ErCu2Si2 (I4/mmm): calculated and measured properties

### Lattice constant c
| source | value | notes |
|---|---|---|
| DFT (PBEsol) | 9.863 Å | calculated |
| experiment | 9.981 Å | ThCr2Si2 type, powder, 300 K, X-ray diffraction |

### Lattice constant a
| source | value | notes |
|---|---|---|
| DFT (PBEsol) | 3.922 Å | calculated |
| experiment | 3.937 Å | ThCr2Si2 type, powder, 300 K, X-ray diffraction |